With r2SCAN+U, we obtain for ScMoO4 [Pbcn] a largest local moment of 0.55 μ_B, a volume magnetization μ_0M of 0.00 T and an energy advantage of parallel spin alignment over the best alternative arrangement of -1 meV per magnetic atom.
With HSE06, we obtain for Ga4Hf3O12 [C2/m] a calculated E_g (direct) of 5.07 eV.
Calculations on Y2SiBr2 [P-3m1] with r2SCAN+D4 yield an E_form of -1.6 eV/atom.
With HSE06, we obtain for BiAlO3 [R-3] a calculated E_gap of 4.1 eV.
Calculations on CuCdGeO4 [P4_122] with HSE06 yield a calculated E_g (direct) of 2.73 eV, a density of 6.46 g/cm3 and an E_hull (compound itself excluded from the hull) of 50 meV per atom.
Calculations on WO2 [Pbcn] with r2SCAN+U yield a net magnetic moment μ of 0.0 μB per atom.
Calculations on Li2MgSiC2 [I-42d] with r2SCAN yield a calculated E_gap of 1.5 eV.
With r2SCAN+rVV10, we obtain for RbCaAl3Si5O16 [P-1] a net magnetic moment μ of 0.0 μB per atom.